{"compound": "TaPt6GeSi", "space_group": "#174", "method": "PBE", "remark": "doubtful: it includes the strain energy of another functional's geometry", "E_mix (ref. Pt6Ge2Si and Pt6Ta2Si, both P-6) [meV atom⁻¹]": 38.70}